formula; case; functional; remark; log10 of the net rate per site in s⁻¹, ignoring competing reactions (150 °C); log10 of the net rate per site in s⁻¹, ignoring competing reactions (250 °C); log10 of the net rate per site in s⁻¹, ignoring competing reactions (350 °C)
amorphous SiO2 film surface with an areal OH density of 4.1/nm²; "reaction O-H* + HfCp2Cl2 → O-Hf(C5H5)2Cl* + HCl (HfCp2Cl2 = dichlorobis(cyclopentadienyl)hafnium) at a full inhibitor layer of acetic acid (bound by AcOH + OH* → C2H3O2* + H2O; 3.4 per nm²), A = 1.45 nm², P = 10 Pa"; transition-state theory on ωB97M-V//r2SCAN+rVV10; "not checked against measurements; a spectator ligand has slipped on or left its metal; an unconfirmed saddle; one patch of a glass that a learned potential made; the slab has a lower form; with estimated vibrations"; -23.9; -20.0; -17.3
bare W(110); "reaction Hf(NO3)4 → HfN4O12* (with its ring open) at a full inhibitor layer of aniline (bound by aniline → C6H6N* + ½ H2; 2.0 per nm²), less one molecule per cell,, 1.48 nm² cell, gas at 10 Pa"; transition-state theory on r2SCAN+rVV10; "not checked against measurements; an upper limit; other bonds change too; the adsorbed precursor is ionized, so this holds only at about one per cell; with estimated vibrations"; 4.1; 4.0; 4.0